First-principles data

* aqueous-phase [Cu(CN)(H2O)3], roughly tetrahedral, singlet, ligand bound by 1 C; ligand, in any protonation state: cyanide: ωB97M-V/SMD//B3LYP-D4 with no outer waters Wiberg bond index (WBI) for Cu–C(ligand) 0.52, Cu–O(H2O) WBI 0.07